{"compound": "Suzuki-type Li6MgCl8", "system": "neutral Cl-site vacancy (5-fold site), 30-site supercell", "method": "DFT (PBEsol)", "mean outward shift of the defect site's first shell of neighbours [Å]": -0.015, "largest shift of a host atom [Å]": 0.149}
{"compound": "Ge1 Si13", "space_group": "R3m", "system": "neutral Ge-on-Si antisite (site 7 of 13), 42-site supercell", "method": "DFT (PBE)", "mean outward shift of the defect site's first shell of neighbours [Å]": 0.040, "largest shift of a host atom [Å]": 0.043}
{"compound": "WP", "space_group": "P-6m2", "system": "neutral P vacancy, 36-atom cell", "method": "DFT (PBEsol)", "mean outward shift of the defect site's first shell of neighbours [Å]": -0.013, "largest shift of a host atom [Å]": 0.060}
{"compound": "N4 Ti5 Zr3", "space_group": "Amm2", "system": "neutral Ti-on-Zr antisite (site 2 of 3), 24-site supercell", "method": "DFT (PBEsol)", "mean outward shift of the defect site's first shell of neighbours [Å]": -0.084, "largest shift of a host atom [Å]": 0.104}
{"compound": "InGa3As4", "space_group": "P-43m", "system": "neutral Ga vacancy, 32-atom cell", "method": "DFT (PBE)", "mean outward shift of the defect site's first shell of neighbours [Å]": -0.212, "largest shift of a host atom [Å]": 0.254}
{"compound": "InGaO3", "space_group": "Cm", "system": "neutral In vacancy (4-fold site), 30-atom cell", "method": "DFT (PBEsol)", "mean outward shift of the defect site's first shell of neighbours [Å]": 0.050, "largest shift of a host atom [Å]": 0.285}
{"compound": "Al5 As5 Ga1 P1", "space_group": "Pm", "system": "neutral Ga-on-Al antisite (site 1 of 5), 24-site supercell", "method": "DFT (PBE)", "mean outward shift of the defect site's first shell of neighbours [Å]": 0.009, "largest shift of a host atom [Å]": 0.010}
{"compound": "Al1 As8 Ga7", "space_group": "Pm", "system": "neutral As-site vacancy (site 5 of 6), 32-site supercell", "method": "r2SCAN meta-GGA", "mean outward shift of the defect site's first shell of neighbours [Å]": -0.189, "largest shift of a host atom [Å]": 0.709}
{"compound": "C2 Ge1 Si2 Sn1", "space_group": "P3m1", "system": "neutral Si-on-Sn antisite (site 2 of 2), 36-site supercell", "method": "r2SCAN meta-GGA", "mean outward shift of the defect site's first shell of neighbours [Å]": -0.225, "largest shift of a host atom [Å]": 0.239}
{"compound": "chalcopyrite silver gallium disulfide", "system": "neutral Ga-site vacancy, 32-site supercell", "method": "DFT (PBE)", "mean outward shift of the defect site's first shell of neighbours [Å]": -0.029, "largest shift of a host atom [Å]": 0.234}
{"compound": "Hf1 N2 W1", "space_group": "P-6m2", "system": "neutral N-site vacancy (next to 2 Hf and 3 W), 32-site supercell", "method": "DFT (PBE)", "mean outward shift of the defect site's first shell of neighbours [Å]": 0.041, "largest shift of a host atom [Å]": 0.103}
{"compound": "Zr2AlN MAX phase", "system": "neutral Al-site vacancy, 32-site supercell", "method": "DFT (PBE)", "mean outward shift of the defect site's first shell of neighbours [Å]": -0.016, "largest shift of a host atom [Å]": 0.071}
{"compound": "SnGeSi4N8", "space_group": "Pm", "system": "neutral Si vacancy (site 1 of 4), 28-atom cell", "method": "DFT (PBEsol)", "mean outward shift of the defect site's first shell of neighbours [Å]": 0.239, "largest shift of a host atom [Å]": 0.646}
{"compound": "As3 Ga1 In3 P1", "space_group": "Amm2", "system": "neutral As-site vacancy (next to 2 Ga and 2 In), 32-site supercell", "method": "DFT (PBE)", "mean outward shift of the defect site's first shell of neighbours [Å]": -0.040, "largest shift of a host atom [Å]": 0.530}
{"compound": "CdZnS2", "space_group": "Pm", "system": "neutral Zn-on-S antisite (site 5 of 6), 24-atom cell", "method": "DFT (PBE)", "mean outward shift of the defect site's first shell of neighbours [Å]": 0.113, "largest shift of a host atom [Å]": 0.132}
{"compound": "Ga1 In1 N2", "space_group": "P3m1", "system": "neutral Ga-site vacancy (site 1 of 2), (0001) biaxial strain ε = +1.5% (indexed on the ordered crystal's axes), 32 atoms per cell", "method": "DFT (PBEsol)", "mean outward shift of the defect site's first shell of neighbours [Å]": 0.269, "largest shift of a host atom [Å]": 0.287}
{"compound": "Mo3 Se2 Te6 W1", "space_group": "P3m1", "system": "neutral Se-on-Te antisite (site 5 of 6), 36-site supercell", "method": "r2SCAN+rVV10", "mean outward shift of the defect site's first shell of neighbours [Å]": -0.073, "largest shift of a host atom [Å]": 0.074}
{"compound": "C1 Ge2 Si5", "space_group": "I-4", "system": "neutral Ge-on-C antisite, 32-site supercell", "method": "r2SCAN meta-GGA", "mean outward shift of the defect site's first shell of neighbours [Å]": 0.342, "largest shift of a host atom [Å]": 0.342}
{"compound": "Ba4 O10 Pt1 Ti2", "space_group": "Cmce", "system": "neutral O-site vacancy (next to 2 Ti), 34-site supercell", "method": "DFT (PBEsol)", "mean outward shift of the defect site's first shell of neighbours [Å]": 0.036, "largest shift of a host atom [Å]": 0.341}
{"compound": "GeSiO4", "space_group": "C2221", "system": "neutral Si-on-Ge antisite, 24-atom cell", "method": "r2SCAN meta-GGA", "mean outward shift of the defect site's first shell of neighbours [Å]": -0.122, "largest shift of a host atom [Å]": 0.138}
{"compound": "B2 FeTi", "system": "neutral Fe-site vacancy, 32-site supercell", "method": "DFT (PBEsol)", "mean outward shift of the defect site's first shell of neighbours [Å]": -0.058, "largest shift of a host atom [Å]": 0.058}
{"compound": "beta-anhydrous magnesium chloride", "system": "neutral Mg-site vacancy, +1% biaxial strain in the (0001) plane, 27-atom supercell", "method": "rVV10", "mean outward shift of the defect site's first shell of neighbours [Å]": 0.015, "largest shift of a host atom [Å]": 0.052}
{"compound": "In1 N4 Sc1 Y2", "space_group": "R-3m", "system": "neutral Sc-on-Y antisite, 32-site supercell", "method": "DFT (PBE)", "mean outward shift of the defect site's first shell of neighbours [Å]": -0.066, "largest shift of a host atom [Å]": 0.069}
{"compound": "S1 Te2 Zn3", "space_group": "P3m1", "system": "neutral Te-site vacancy (site 2 of 4), 36-site supercell", "method": "DFT (PBEsol)", "mean outward shift of the defect site's first shell of neighbours [Å]": -0.376, "largest shift of a host atom [Å]": 0.651}